Q: What does revPBE give for BaPb2Zr3O9 in Amm2 (remark: doubtful: it includes the strain energy of another functional's geometry)?
A: The formation energy is -2.6 eV per atom.